crystal & symmetry & case & theory & remark & result \\
\hline
zinc-blende ZnSe & F-43m & Pd on Zn's site & DD-RSH-CAM & less sure for a partly filled d or f shell & transition level above valence band (+1/0) 0.46 eV; transition level below conduction band (+1/0) 2.62 eV; transition level above valence band (0/-1) 1.57 eV; transition level below conduction band (0/-1) 1.52 eV \\
bare Ag(111) surface & - & ordered monolayer of the phosphonic acid C4H11O3P (R-PO(OH)2 → RPO3* + H2, R = butyl), 3.47 molecules per nm², 1 per cell & r2SCAN+rVV10 on rev-vdW-DF2 geometries & this kind of calculation missed its lab check; such changes were mostly too negative & change in work function on coating 0.23 eV \\
amorphous Ga2O3 & - & Ga atom (neighbours O at 1.86, 1.87, 1.88 and 1.98 Å; H at 1.97 Å; nearest metal Ga at 2.91 Å; 1.97 Å from the defect) at an O vacancy holding one H (charge 0; as H on metal; the missing O was bonded to 3 Ga; nearest metals Ga at 1.5 Å, Ga at 1.7 Å, Ga at 2.7 Å, Ga at 2.8 Å and Ga at 3.4 Å) & LAK on r2SCAN geometries & not checked against measurements; a learned potential made the glass; the isotropic part lacks core polarization; this form is never the stable one in HSE06 & isotropic ⁶⁹Ga hyperfine coupling 184 MHz; principal ⁶⁹Ga hyperfine value (smallest in size) 172 MHz; principal ⁶⁹Ga hyperfine value (middle in size) 175 MHz; principal ⁶⁹Ga hyperfine value (largest in size) 206 MHz \\
O vacancy with 2 N in place of 2 O beside it near the interface of orthorhombic Hf0.5Zr0.5O2(100) on amorphous Al2O3 & - & 0.0 Å into the amorphous Al2O3 from interface 1 & HSE & one site in one model & net spin moment (charge state -1) 1 μB; largest Hirshfeld spin of one atom, on Zr (charge state -1) 0.33 μB \\
O interstitial near the amorphous HfO2/amorphous InGaZn4O7 interface & - & 0.5 Å into the amorphous InGaZn4O7 from interface 1, bonded to 2 O at charge +2, bonded to 2 Hf + 1 Zn at charge -2 & TASK & one site in one model; a metastable level in HSE06; the glass itself may hold the carrier; the defect moves or rebonds away from this site; the same calculation in HSE06 missed its lab check & transition level above valence band of amorphous InGaZn4O7 (0/-1) 0.93 eV \\
one Au interstitial in organosilicate glass (SiCOH) with one CH3 per Si & - & mean over cells' lowest sites & PBEsol on r2SCAN geometries & not checked against measurements; the glass is a bond-switching model; inside a band & transition level above valence band (+2/+1) -0.83 eV \\
gas-phase dissociative electron attachment e⁻ + Si(GeH3)(NMe2)3 → Si(NMe2)3 + GeH3⁻ & - & - & PBE0-D3(BJ)//ωB97X-D3(BJ) & not checked against measurements & thermochemical threshold energy at 0 K 1.55 eV \\
tin interfacial diffusion at the coincidence-lattice interface of Ru(0001) against Ti-terminated TiN(111) & - & matched at 16:13 surface cells, rotated by 13.9°, TiN strained by 0.3% and 0.3% & GGA-PBEsol & the same calculation in r2SCAN missed its lab check; an idealized interface & segregation energy from its most stable site in bulk Ru (negative if bound) -0.86 eV \\
amorphous ternary oxide containing indium and zinc in a mole ratio of 1 to 5 & - & O atom (bonded to 4 Zn; 3.23 Å from the defect) at an O vacancy (charge +2; the missing O was bonded to 2 In and 2 Zn; nearest metals In at 2.4 Å, In at 2.5 Å, Zn at 2.6 Å, Zn at 2.6 Å and Zn at 3.4 Å) & r²SCAN & not checked against measurements; a learned potential made the glass; without the cell's charged background, about 0.2 eV higher per unit of positive charge; with the core hole its sign may differ & initial-state O 1s binding-energy shift (relative to its element's mean in the defect-free film) 0.43 eV; initial-state O 1s binding-energy shift (relative to the same atom without the defect) 0.12 eV \\
freestanding (010)-oriented nonpolar Pbcn HfO2 thin film with a thickness of 6 cation layers & - & indexed on a 4.9 × 5.7 × 5.2 Å cell, with 2 H2O taken up on each face per 25 Å² cell & r2SCAN+rVV10 & not checked against measurements; it may have no barrier to the lower form; sensitive to the arrangement of H; only metastable & change from the bulk in the spacing between cation layers 1 and 2 (counted from the face with the higher vacuum level) 1.2 %; change from the bulk in the spacing between cation layers 2 and 3 (counted from the face with the higher vacuum level) 0.4 %; change from the bulk in the spacing between cation layers 3 and 4 (counted from the face with the higher vacuum level) 0.2 %; change from the bulk in the spacing between cation layers 4 and 5 (counted from the face with the higher vacuum level) 0.4 %; change from the bulk in the spacing between cation layers 5 and 6 (counted from the face with the higher vacuum level) 1.2 % \\
nitrogen diffusion along the CSL heterointerface of Ir(111) and Al-terminated α-phase Al2O3(0001) & - & matched at 3:1 surface cells, rotated by 30°, Al2O3 strained by -1.1% and -1.1% & r²SCAN & this method missed its lab check; an idealized interface; the cell's two interfaces act on each other across the thin layer & migration barrier of the interstitial N (along [-101]) 1.42 eV; migration barrier of the interstitial N (along [1-21]) 1.42 eV \\
clean Si(100)-p(2×2) buckled-dimer surface after addition of 10.2 H atoms per nm² & - & recoil ejection of H from the surface, kick along the outward normal to the H atom, which has 1 H-Si bond to the surface and is outermost, 1.18 nm² cell at 0 K, one trajectory after a recoil of 3.694 eV & r2SCAN molecular dynamics & - & force pulling the H back (at 2.14 fs) 2.89 eV/Å; force pulling the H back (at 4.94 fs) 2.36 eV/Å; force pulling the H back (at 9.15 fs) 0.80 eV/Å; force pulling the H back (at 15.17 fs) 0.33 eV/Å \\
wurtzite Al0.67Sc0.33N(0001) capacitor with short-circuited Mo(110) electrodes & - & 8 cation planes thick, ordered alloy with zigzag chains of the rarer cation, bcc Mo strained to fit the film, abrupt single-domain model, with Nb in place of the metal of the electrode's first plane at its top interface, at the bottom electrode & r2SCAN+rVV10 & this method missed its lab check; includes any change in the interface's bonding & change in the electron barrier on polarization switching (pointing away from the electrode minus toward it) -0.41 eV; effective screening length -0.016 Å \\
F occupying the oxygen site in a-InGaZnO4 cooled from the melt at 270 K/ps & - & at an O site originally bonded to Ga at 1.83 Å, Zn at 2.02 Å, In at 2.14 Å, In at 2.21 Å & r²SCAN & a learned potential made the glass; not checked against measurements; one site in one model & Fermi level, counted upwards from the conduction band minimum, at which the ion takes two electrons and parts into a neutral O vacancy and a distant ion (charge +1) 0.36 eV \\
aqueous cleavage of the Ge-O bond of Ge(GeH3)3-OH (a cluster model of germanium) by F⁻ & - & 3 further explicit waters, etchant at 1 mol/L, associative path & ωB97M-V/C-PCM//B3LYP-D4 & this method missed its lab check; the change with temperature is unreliable; rough, as its top isn't a saddle & log10 of the Eyring rate per bond in s⁻¹ (80 °C, 1 mol/L of etchant) 0.2 \\
bare Au(111) surface & - & ordered monolayer of the carboxylic acid C7H6O2 (R-COOH → RCOO* + ½ H2, R = phenyl), 3.92 molecules per nm², 2 per cell & optB88-vdW on rev-vdW-DF2 geometries & not checked against measurements; without the herringbone reconstruction & reaction energy per molecule (from the uncoated surface and the gas, negative if favourable) -0.17 eV \\
In2O3 (amorphous) & - & O atom (neighbours In at 2.13 Å (which has 5 O), In at 2.14 Å (6 O), In at 2.26 Å (5 O)), defect-free, quenched sample 5, 1 eV broadening, energy scale calibrated to ZnO's measured peak & r2SCAN with a full core hole & not checked against measurements; a learned potential made the glass & peak cross-section of the O K-edge absorption (1st of 3 peaks) 0.89 Mb; peak cross-section of the O K-edge absorption (2nd of 3 peaks) 0.76 Mb; peak cross-section of the O K-edge absorption (3rd of 3 peaks) 0.39 Mb \\
amorphous phase of Na2Si2O5 & - & reaction Na-O + H2 → Na-H + H-O of one molecule with one Na-O bond, at one 2.23 Å bond picked as typical, with the attacked Na bonded to 5 O, and the leaving O to 1 Si and 3 Na at angles of 97°, 97° and 134° to the bond, at the transition state & r2SCAN+rVV10 & a learned potential made the glass; other bonds change too; the attacked bond doesn't fully break & imaginary wavenumber with the rest of the glass held still 251 cm-1; distance from the attacked Na to the leaving O 2.83 Å; distance from the attacked Na to the molecule's attacking H 2.10 Å; distance from the molecule's attacking H to the transferred H 2.48 Å; distance from the leaving O to the transferred H 0.97 Å \\
Ru & Fm-3m, cubic & in compression along [100], other stresses relaxed & RPBE & past the first instability in r2SCAN & true compressive stress (at 10% compressive strain) 36.5 GPa; true compressive stress (at 12% compressive strain) 41.8 GPa; true compressive stress (at 14% compressive strain) 44.2 GPa; true compressive stress (at 14.5% compressive strain) 44.4 GPa; true compressive stress (at 15% compressive strain) 44.3 GPa; true compressive stress (at 15.5% compressive strain) 43.6 GPa \\
α-quartz SiO2 & P3221, trigonal & Mg_Si-S_O complex, charge -1, spin 1/2, about C1 symmetry, nucleus: O with 2 Si at 1.61 Å, 3.04 Å from the atom with the most spin & HSE & - & net p spin on the atom (in its PAW sphere) 0.018 electrons \\
amorphous ternary oxide containing gallium and zinc in a mole ratio of 1 to 1 & - & Ga atom (bonded to 4 O; 1.97 Å from the defect) at an O vacancy (charge +2; the missing O was bonded to 2 Ga and 1 Zn; nearest metals Ga at 2.0 Å, Ga at 2.1 Å, Zn at 2.5 Å, Ga at 3.3 Å and Ga at 3.4 Å) & LAK on r2SCAN geometries & such values missed their lab check; a learned potential made the glass & quadrupole coupling C_Q of ⁷¹Ga 38.4 MHz \\
Zr adatom on Al(100) & - & - & r2SCAN+rVV10 & - & distance to the nearest Al atom (at its lowest site) 2.71 Å; height above the clean surface's outermost atom (at its lowest site) 1.63 Å; magnitude of its Hirshfeld spin moment (at its lowest site) 0.00 μB \\
a single Ag adatom at an A step (with a square microfacet) of Zr(0001) & - & - & transition-state theory on RPBE with PBEsol's prefactor & the same calculation in r2SCAN+rVV10 missed its lab check on barriers; the slab's magnetism may be an artefact; the prefactor is assumed, and may be tenfold off & rate per path of descending the step by exchange (25 °C) 21 s⁻¹; rate per path of descending the step by exchange (100 °C) 3200 s⁻¹; rate per path of descending the step by exchange (250 °C) 950000 s⁻¹; rate per path of descending the step by exchange (400 °C) 2.2e+07 s⁻¹ \\
clean (110) surface of InP & - & I atom (in H2ISi; bonded to Si, and to In of the surface) of reacted SiH2I2 (split into H2ISi (on In and P) and I (on In)), coverage 0.68 per nm² & r2SCAN+rVV10 & other products may be lower & bond length I-Si 2.50 Å; bond length I-In (to the surface) 3.18 Å; height above the adsorbate-free surface's top heavy atom 1.9 Å \\